Calculated properties

| Formula | System | Theory | Remark | d_min(O–Al) [Å] | Longest O-Al bond distance [Å] | Oxygen–aluminum bond distance to the adsorbate [Å] |
|---|---|---|---|---|---|---|
| hydroxylated α-Al2O3 (0001) facet with bridge-bonded OH at a surface concentration of 15.3/nm² | surface O atom (bonded to 2 Al, and to Al of the adsorbate; level with the adsorbate-free surface's top heavy atom) beside the adsorbed product of the step O-AlCl2* + H2O → O-AlCl(OH)* + HCl (earlier: AlCl3 monomer binds at O-H and loses Cl as HCl), surface coverage 0.73 nm⁻² | r2SCAN+rVV10 | the product may have lower forms | 1.78 | 1.87 | 1.73 |